r2SCAN+rVV10 predicts that a threefold-coordinated Si with two O and one Si neighbours and an unpaired dangling bond, near the SiO2/Si(110) interface (1.4 Å into the amorphous SiO2 from interface 1, total charge 0, reaction: Si-H + HCl → Si-Cl + H2) (remark: one path at one site in one model; not checked against measurements) has a forward barrier of 1.27 eV.

HSE06 gives a-HfO2/a-SiO2 interface with a nearby oxygen vacancy (5.6 Å into the amorphous HfO2 from interface 2, total charge +1, reaction: H in the O vacancy → the vacancy + H on a nearby anion) (remark: one path at one site in one model; not checked against measurements) a forward barrier of 3.14 eV.

r2SCAN+rVV10 predicts that a C dangling bond back-bonded to three Si atoms near the interface of SiO2 on the polar faces of 4H-SiC (model 3) (0.7 Å into the 4H-SiC from interface 2, the C face, (000-1), of 4H-SiC against SiO2, total charge 0, reaction: C• + H2 → C-H + H) (remark: one path at one site in one model; the same calculation in HSE06 missed its lab check) has a forward barrier of 0.30 eV, a reverse barrier of 0.16 eV and a reaction energy (final less initial state) of 0.13 eV.

HISS gives a host N atom near the interface of Si3N4 on Si(001) (2.3 Å into the amorphous Si3N4 from interface 2, total charge +1, reaction: H in a bond of the channel → H on the interface's N) (remark: one path at one site in one model; not checked against measurements) a forward barrier of 2.54 eV, a reverse barrier of 2.24 eV and a reaction energy (final less initial state) of 0.30 eV.

HISS predicts that oxygen vacancy near the HfSiO4/Si(001) interface (0.4 Å into the amorphous HfSiO4 from interface 1, the upper (001) face of Si against HfSiO4, total charge +2, reaction: H in the O vacancy + H on a nearby anion → the vacancy + H2) (remark: one path at one site in one model; the reactants have a lower arrangement; not checked against measurements) has a forward barrier of 1.08 eV and a reaction energy (final less initial state) of 0.39 eV.